Crystal	Space group	System	Functional	Remark	Result
TaVRuAl	F-43m	-	r2SCAN	-	theoretical gap between filled and empty levels 0.000 eV
NiWO4	P2/c	P substituting for O (next to 1 Ni and 2 W), 1 in 16	PBEsol	not the ground state	theoretical gap between filled and empty levels 0.000 eV
double perovskite La2MgGeO6	-	Cu-on-Mg substitution, substituted fraction x = 1/4	DSH	-	theoretical gap between filled and empty levels 6.883 eV; net spin moment of the cell 1 μB; largest spin moment on one atom 0.906 μB
PtIrBaO6	P312, No. 149	-	BLYP	doubtful: the moment doesn't fit the electron count, so bands are partly filled on this k-mesh	theoretical gap between filled and empty levels 0.000 eV
Sn2Pb4S3Se3	P1, No. 1	Tl-on-Pb substitution (site 4 of 4), substituted fraction x = 1/8	HSE06	-	theoretical gap between filled and empty levels 0.000 eV
ZnCdMg2Se4	Cm, No. 8	neutral interstitial Cd, simulation box of 32 atoms	TASK	-	theoretical gap between filled and empty levels 1.204 eV
Ni2Pd2TiZr2As4	P1, No. 1	-	HSE06	-	theoretical gap between filled and empty levels 0.000 eV
ZnHg7Te8	Amm2, No. 38	neutral interstitial Te, simulation box of 32 atoms	r2SCAN0	doubtful: the k-mesh, or the interpolation on it, may be too coarse	theoretical gap between filled and empty levels 0.000 eV
GaIn4As4Sb	Cm, No. 8	neutral missing As atom (site 1 of 4), simulation box of 30 atoms	r2SCAN	-	theoretical gap between filled and empty levels 0.000 eV
RuLa4Mg	F-43m, No. 216	Mn-on-Ru substitution, substituted fraction x = 1/4	PBEsol	-	theoretical gap between filled and empty levels 0.000 eV
HfV2MgO6	R3, No. 146	Zr-on-Hf substitution, substituted fraction x = 1/4	HSE06	-	theoretical gap between filled and empty levels 2.298 eV; net spin moment of the cell 16 μB; largest spin moment on one atom 1.667 μB
Cd6Zn2Se5Te3	P3m1	Sb substituting for Se (site 2 of 5), 1 in 15	r2SCAN+D3(BJ)	-	theoretical gap between filled and empty levels 0.000 eV